DFT results

Q: What does GGA-PBEsol give for CaZnAs (space group C2/m, #12)?
A: The computed smallest valence-to-conduction band gap at the same k-point is 0.764 eV.

Task: estimate the GAM result for the Pb3Sn2Se5(001) surface (space group Immm, #71) (film thickness 10.7 Å) (remark: doubtful: the gap is so narrow that the bands may be crossed or inverted).
Answer: computed smallest valence-to-conduction band gap at the same k-point 0.137 eV